Q: What does r2SCAN+rVV10 give for the reaction As-Se + NH3 → As-NH2 + H-Se of one molecule with one As-Se bond in vitreous As2Se3 (in the final state of the reaction at As in 3-fold Se coordination, cleaving a typical 2.5 Å bond to Se that linked 2 As at an angle of 88°) (remark: a learned potential made the glass; the attacked bond doesn't fully break)?
A: The As(attacked)–Se(leaving) distance is 2.89 angstrom, the interatomic distance from the attacked As center to the N of the reacting molecule is 1.84 angstrom, the distance between the attacking molecule's nitrogen and the transferring hydrogen is 2.89 angstrom and the separation between the departing selenium and the hydrogen being transferred is 1.50 angstrom.